MgNi in #194, neutral V_Ni center, 36-atom host supercell, Ni-rich regime
functional: r2SCAN
ΔE_f: 1.1 eV

Sc₂CoNiGa₁₀ in #123, neutral V_Ga center (next to 7 Ga, 2 Ni and 2 Sc), 28-atom supercell, referenced to the pure elements
functional: LDA
remark: doubtful: it includes the strain energy of another functional's geometry
ΔE_f: 1.2 eV

Rb₂ZrBr₆ in #87, neutral Arᵢ center, 36-atom supercell, referenced to the pure elements
functional: r²SCAN+rVV10
ΔE_f: 1.1 eV

Si₂CGe in #6, neutral V_Si center (site 3 of 8), 32-atom supercell, referenced to the pure elements
functional: PBEsol
remark: doubtful: it relaxed to a cell whose proportions differ from the given one's by over 8%
ΔE_f: 0.5 eV

Sr3Ru4Sn4 in I-42m, neutral Ru vacancy, 33-atom cell, from the pure elements
functional: r2SCAN
ΔE_f: 0.8 eV

ZnIrF6 in R-3, neutral Ir-on-Zn antisite, 32-atom cell, from the pure elements
functional: PBEsol
ΔE_f: 4.0 eV

TlInSb₄ in #191, neutral Sb_Tl center, 36-atom supercell, referenced to the pure elements
functional: PET-OMat-S (machine-learned potential)
ΔE_f: 0.8 eV

SrAu₄As₂ in #136, neutral V_As center, 28-atom supercell, referenced to the pure elements
functional: r2SCAN
ΔE_f: 0.4 eV

LaYSeS in R3m, neutral Se vacancy, 28-atom cell, from the pure elements
functional: r²SCAN+SOC
ΔE_f: 4.7 eV

NaIrS₂ in #164, neutral V_Ir center, 36-atom supercell, referenced to the pure elements
functional: PBEsol
ΔE_f: 2.3 eV

HfPt₆Ag in #123, neutral Ag_Hf center, 32-atom supercell, referenced to the pure elements
functional: r2SCAN
ΔE_f: 5.0 eV

BaScAsO5 in C2/c, neutral O vacancy (site 2 of 3), 32-atom cell, from the pure elements
functional: PBEsol
ΔE_f: 2.8 eV

SrZn₃Sb₃ in #148, neutral Znᵢ center, 28-atom supercell, referenced to the pure elements
functional: r²SCAN+D3(BJ)
ΔE_f: -0.4 eV

BaTi₄O₆ in #123, neutral V_Ti center (4-fold site), 33-atom supercell, referenced to the pure elements
functional: r2SCAN
ΔE_f: 2.9 eV

La₉ScSn₂ in #123, neutral Laᵢ center, 24-atom supercell, referenced to the pure elements
functional: HSE06
remark: doubtful: it includes the strain energy of another functional's geometry
ΔE_f: 2.2 eV

FrY₂F₇ in #65, neutral V_Y center, 30-atom supercell, referenced to the pure elements
functional: HSE06
ΔE_f: 20.7 eV

RhBi₂ in #2, neutral V_Rh center (site 2 of 2), 24-atom host supercell, Bi-rich regime
functional: r2SCAN
ΔE_f: 0.6 eV

HfSeHBr, neutral V_Hf center in a sheet, 36-atom supercell, referenced to the pure elements
functional: PET-OMat-S (machine-learned potential)
ΔE_f: 6.8 eV

Ru₃Ge₇ in #229, neutral V_Ru center, 40-atom host supercell, Ge-rich regime
functional: HSE06
remark: doubtful: it includes the strain energy of another functional's geometry
ΔE_f: 1.1 eV

SnGeSi3 in C2/m, neutral Si vacancy (next to 1 Ge and 3 Sn), 30-atom cell, from the pure elements
functional: AM05
remark: doubtful: it includes the strain energy of another functional's geometry
ΔE_f: 0.9 eV

Ti₂Pt₂NiCuZn₂ in #115, neutral V_Ni center, 32-atom supercell, referenced to the pure elements
functional: r2SCAN
ΔE_f: 0.4 eV

Ba₂Pt₃ZnSi₄ in #115, neutral Siᵢ center, 30-atom supercell, referenced to the pure elements
functional: r2SCAN
remark: doubtful
ΔE_f: 1.3 eV

La₃Ir₄P₄ in #71, neutral Nᵢ center, 33-atom supercell, referenced to the pure elements
functional: r2SCAN
ΔE_f: 0.4 eV

W₂TiMoS₈ in #156, neutral V_S center (site 6 of 8), 48-atom supercell, referenced to the pure elements
functional: r²SCAN+D3(BJ)
ΔE_f: 3.7 eV